1. AlGa$_2$LuO$_6$ (No. 146), Zn$_\text{Al}$ center, sublattice concentration 1/4: PBE+D3(BJ) net spin moment of the cell 1 μB, largest spin moment on one atom 0.111 μB
2. GaIn$_3$P$_2$As$_2$ (No. 8), (010) surface, thickness t = 6.2 Å: HSE06@PBE calculated smallest direct gap 1.387 eV